amorphous InGaZnO4 of low density (5.24 g/cm³), In atom (neighbours O at 2.06, 2.13, 2.17, 2.18, 2.28 and 2.42 Å; nearest metal In at 3.28 Å; 4.45 Å from the defect) at an O vacancy (charge +1; the missing O was bonded to 2 In and 2 Zn; nearest metals In at 1.8 Å, In at 2.1 Å, Zn at 2.2 Å, Zn at 2.3 Å and Ga at 3.4 Å); LAK on r2SCAN geometries (remark: not checked against measurements; a learned potential made the glass; the isotropic part lacks core polarization; this form is never the stable one in HSE06); ¹¹⁵In Fermi contact hyperfine coupling 50.4 MHz; principal ¹¹⁵In hyperfine coupling constant of least magnitude 47.6 MHz; principal hyperfine parameter Aii of ¹¹⁵In (second largest in magnitude) 48.1 MHz; ¹¹⁵In HFCC (largest-magnitude principal component) 55.4 MHz